Simulation summary

r2SCAN run on Ba4Y2Cu6O13 [Fmmm, orthorhombic] finished: nearest-neighbour Cu–O distance = 1.81 Å, nearest-neighbour Y–O distance = 2.37 Å, nearest-neighbour Ba–O distance = 2.70 Å
r²SCAN+rVV10 run on Na3Ba2US6 [C2/m, monoclinic] finished: nearest-neighbour U–S distance = 2.62 Å, nearest-neighbour Na–S distance = 2.84 Å, nearest-neighbour Ba–S distance = 3.08 Å